Simulation summary

When Co2PdNi6 [C2/m] is calculated with DFT (PBEsol), the net magnetization is 0.85 μB/atom.